Computed values

Q: What does r²SCAN+rVV10 give for a WSe2-on-WSe2-on-MoSe2 trilayer whose layers occupy AbA, CaC and AbA sites (stacking written from the bottom layer up, anion sites capitalized, lattice mismatch fully accommodated by strain) (remark: not checked against measurements)?
A: The valence-band maximum (VBM) at Γ vs. vacuum above the slab is -5.169 eV, the layer-projected weight of the valence band maximum (VBM) on layer 1 from the bottom is 15 %, the layer-projected weight of the valence band maximum (VBM) on layer 2 from the bottom is 58 %, the layer-projected weight of the valence band maximum (VBM) on layer 3 from the bottom is 27 %, the CB edge position (K point) vs. top vacuum level is -3.971 eV and the layer 1 character of the conduction-band minimum (bottom layer = 1) is 100 %.

Task: estimate the transition-state theory on ωB97M-V//r²SCAN+rVV10 result for the reaction OH* + AcOH → OAc* + H2O (AcOH = acetic acid) on amorphous SiO2 with 4.1 OH/nm² (supercell area 1.45 nm², p_gas = 10 Pa) (remark: not checked against measurements; one patch of a glass that a learned potential made; the slab has a lower form).
Answer: Arrhenius-form activation energy for release of the gaseous product from the surface at 250 °C 0.39 eV and decadic logarithm of the rate constant for release of the gaseous product from the surface in s⁻¹ at 250 °C 11.7

Task: estimate the RPBE ΔSCF on r²SCAN+rVV10 geometries result for an I atom (bonded to 3 Ru of the surface; one of 3 alike) of reacted TiI4 (split into ITi (on O and Ru) and 3 × I (on Ru)) on Ru(0001)-(2×2) with 0.25 ML of O in hcp sites (at a coverage of 0.99/nm²) (remark: not checked against measurements; other products may be lower).
Answer: core-level I 3d5/2 binding-energy shift (relative to I bonded to Ti in gaseous titanium tetraiodide, after adding the adsorbate-free surface's work function) -1.30 eV

Task: estimate the LAK on r²SCAN geometries result for an In atom (bonded to 6 O; 3.86 Å from the defect) at interstitial H (charge -1; as H on metal; nearest metals Zn at 1.6 Å, In at 2.1 Å, In at 3.1 Å, In at 3.6 Å and Zn at 3.6 Å) in amorphous oxide of In and Zn in the atomic ratio 2:1 (remark: such values missed their lab check, which had only other elements; a learned potential made the glass; usually not the lowest form at this charge).
Answer: QCC C_Q for In-115 -267 MHz

Task: estimate the r²SCAN ΔSCF on r²SCAN+rVV10 geometries result for a C atom (in C2H6ClSi; bonded to 3 H and Si; one of 2 alike) of reacted SiMe2Cl2 (split into C2H6ClSi (on Co) and Cl (on Co and Si)) on bare CoSi2(111), ending in a Si-Co-Si trilayer (coverage 0.91 per nm²) (remark: not checked against measurements; other products may be lower).
Answer: core-level C 1s binding-energy shift (relative to C bonded to 3 H and Si in gaseous SiMe2Cl2, after adding the adsorbate-free surface's work function) -2.19 eV, initial-state part of the C 1s shift (relative to C bonded to 3 H and Si in gaseous SiMe2Cl2, after adding the adsorbate-free surface's work function) -0.06 eV and final-state (screening) part of the C 1s shift (relative to C bonded to 3 H and Si in gaseous SiMe2Cl2, after adding the adsorbate-free surface's work function) -2.13 eV

Task: estimate the r²SCAN result for an O atom (bonded to 2 In and 1 Ga; 3.85 Å from the defect) at interstitial H (charge -1; as a hydroxyl; nearest metals Ga at 2.2 Å, Zn at 2.4 Å, Ga at 2.4 Å, In at 2.9 Å and Ga at 3.0 Å) in amorphous InGaZnO4 (remark: not checked against measurements; a learned potential made the glass; metals trap two of the electrons, and in HSE06 such forms are almost never as stable as charge +1; includes a lasting rearrangement of the glass; without the cell's charged background, about 0.2 eV higher per unit of positive charge; with the core hole its sign may differ).
Answer: initial-state O 1s binding energy relative to the average for oxygen in the defect-free film 0.18 eV and O 1s binding energy shift in the initial-state approximation, relative to the same atom without the defect 0.18 eV

Q: What does r²SCAN give for an O atom (bonded to 1 In and 2 Ga; to 1 In and 3 Ga without the defect; 2.72 Å from the defect) at an O vacancy (charge +2; the missing O was bonded to 2 In and 2 Ga; nearest metals Ga at 2.0 Å, In at 2.4 Å, In at 3.0 Å, Ga at 3.1 Å and In at 3.3 Å) in amorphous In-Ga oxide (In:Ga = 1:5) (remark: such values missed their lab check; a learned potential made the glass; includes a lasting rearrangement of the glass)?
A: The oxygen-17 quadrupolar coupling C_Q is -4.47 MHz and the asymmetry parameter of the nuclear quadrupole interaction is 0.75.

Q: What does HSE06 ΔSCF on r²SCAN+rVV10 geometries give for an O atom (bonded to 2 Si of the surface) of reacted H2O2 (split into H2O (with no bond to the surface) and O (on Si)) on Si(100)-(2×1), with one NH2 and one H on each dimer, and every NH2 on the same side of the row (coverage 0.85 per nm²) (remark: other products may be lower)?
A: The O 1s binding energy (referenced to the vacuum level of the adsorbate-free surface, calibrated to one measured line) is 535.47 eV.

Task: estimate the HSE06 ΔSCF on r²SCAN geometries result for an O atom (neighbours Ga at 1.83 Å (which has 4 O), Zn at 2.06 Å (4 O), In at 2.14 Å (5 O), Zn at 2.16 Å (5 O); 2.58 Å from the defect) at an O vacancy (charge +2; the missing O was bonded to 2 In and 1 Ga; nearest metals In at 2.2 Å, Ga at 2.3 Å, In at 2.6 Å, In at 3.0 Å and Ga at 3.4 Å) in amorphous multicomponent oxide with In, Ga and Zn cations in a mole ratio of 3:2:1 (remark: not checked against measurements; a learned potential made the glass; without the cell's charged background, about 0.2 eV higher per unit of positive charge).
Answer: O 1s BE shift vs. mean O BE of the defect-free film 0.60 eV

Task: estimate the PBEsol (partly with r²SCAN force constants) + T-matrix and Boltzmann transport result for a Ge atom occupying an Al lattice site in alpha-aluminium oxide in R-3c (charge state -3, off-center Ge, free-carrier scattering neglected, defect concentration 1×10²⁰ cm⁻³, directionally averaged) (remark: the same calculation in r2SCAN missed its lab check on dopants that give free carriers; may not be converged in the phonon mesh).
Answer: lattice thermal conductivity κ_L at room temperature in the mass-only approximation for defect scattering 31.6 W m⁻¹ K⁻¹

Task: estimate the r²SCAN + defect scattering theory result for a Cu atom occupying a Nb lattice site in Al3Nb (niobium trialuminide) in I4/mmm (tetragonal D0_22-ordered, space group I4/mmm (No. 139)) (remark: not checked against measurements; only the initial slope, as a whole at.% may add far less; may not be converged with the cell's size).
Answer: orientationally averaged specific residual resistivity (dilute limit) 90.4 μΩ cm per at.%, Δρ_0,a/c in the dilute limit 102 μΩ cm per at.% and Δρ_0,c per at.% in the dilute limit 67.4 μΩ cm per at.%

Q: What does r²SCAN give for an In atom (bonded to 5 O; 2.83 Å from the defect) at interstitial H (charge +1; as a hydroxyl; nearest metals Zn at 2.2 Å, Ga at 2.4 Å, Zn at 2.4 Å, In at 2.6 Å and In at 2.8 Å) in amorphous multicomponent oxide with In, Ga and Zn cations in a mole ratio of 2:1:1 (remark: not checked against measurements; a learned potential made the glass; without the cell's charged background, about 0.2 eV higher per unit of positive charge; with the core hole its sign may differ)?
A: The initial-state In 1s binding energy relative to the average for indium in the defect-free film is 0.34 eV and the In 1s binding energy shift in the initial-state approximation, relative to the same atom without the defect is 0.14 eV.

Task: estimate the rev-vdW-DF2 result for the reaction TiCpNCl2* → TiCpCl2* + N* on N/Ti-terminated TiN(100) (remark: this method missed its lab check; DFT didn't follow the whole path).
Answer: forward barrier E_a,fwd, referenced to the adsorbed reactant 1.89 eV

Q: What does r²SCAN give for O at the Σ9 (114)[1-10] symmetric tilt grain boundary in bcc Mo (substituting on the most compressed Mo site, one solute atom per 0.84 nm²) (remark: this method missed its lab check; the solute relaxes over 1 Å off that site)?
A: The segregation energy relative to an interstitial site in bulk Mo (negative = favorable segregation) is -1.60 eV.

Task: estimate the r²SCAN + a Boltzmann size-effect model result for Li2AuGa intermetallic in F-43m ((111) single crystal, in-plane transport perpendicular to [10-1], fully diffuse surface scattering (p = 0)) (remark: not checked against measurements; its bulk resistivity comes from a calculation that missed its lab check).
Answer: resistivity at 295 K for a film thickness of 5 nm 17.1 μΩ·cm, resistivity at 295 K for a film thickness of 10 nm 12.8 μΩ·cm and resistivity at 295 K for a film thickness of 20 nm 10.5 μΩ·cm

Q: What does r²SCAN+rVV10//rev-vdW-DF2 give for the reaction ring-C6* → chain-C6* on Si-terminated PtSi(011) (axes b < a < c) (chain-C6: a chain of bare carbon atoms, ring-C6: a ring of bare carbon atoms) (remark: not checked against measurements)?
A: The energy change of the surface reaction, each species adsorbed on its own is -1.16 eV.